Simulation summary

[DFT (r2SCAN)] Co2HfSi (Cmcm): cohesive energy per atom with spin-orbit coupling (SOC) = 5.57 eV per atom
[DFT (r2SCAN)] wadeite-type Rb2HfSi3O9: cohesive energy per atom with spin-orbit coupling (SOC) = 6.22 eV per atom